Calculated properties

crystal; space group; case; theory; remark; result
Bi3 P1 S3; P2_1/m; antimony-on-sulfur substitution (site 2 of 3), 1-in-12 replacement; SOGGA; doubtful: the cells may differ in a second way, such as a distortion that only some of them made, so their differences needn't come from the stated change; theoretical widest gap in the density of states around EF 0.296 eV
Al1 Mn2 O6; -; (10-10)-oriented film, slab thickness of about 8 Å, indexed in the ordered cell, Mn atoms nearest the surface replaced with Zn; r2SCAN; -; magnetization M 0.22 μB/atom
Ga2 In2 La3(001); C2/m; 7.8 Å thick; PBEsol; -; N(E) within ~0.2 eV of EF 1.108 states/eV per atom
Ge1 Rh1 Ti1(10-10); P6_3/mmc; 11.2 Å thick; PET-OMAD-S (machine-learned potential); -; γ_surf 1.95 J m⁻²